DFT results

r²SCAN predicts that an isolated Cr impurity in Ti₃GaC₂ MAX phase has an enthalpy of dissolution per Cr atom of 0.09 eV, an E_sol(Cr) at the solubility limit of 0.34 eV and a ΔV_rel(Cr) of -3.9 Å^3.
r²SCAN gives an isolated Cr impurity in monoclinic Ta₄CN in No. 12 an enthalpy of dissolution per Cr atom of 0.77 eV, an E_sol(Cr) at the solubility limit of 0.77 eV and a ΔV_rel(Cr) of -3.0 Å^3.
r²SCAN gives an isolated Cr impurity in tetragonal NiIr₃ in No. 139 an enthalpy of dissolution per Cr atom of -0.89 eV, an E_sol(Cr) at the solubility limit of 0.23 eV and a ΔV_rel(Cr) of 1.2 Å^3.
PBEsol gives an isolated Cr impurity in rhombohedral Ga₂Ti₅N₃ in No. 166 an enthalpy of dissolution per Cr atom of 0.46 eV, an E_sol(Cr) at the solubility limit of 0.54 eV and a ΔV_rel(Cr) of -4.4 Å^3.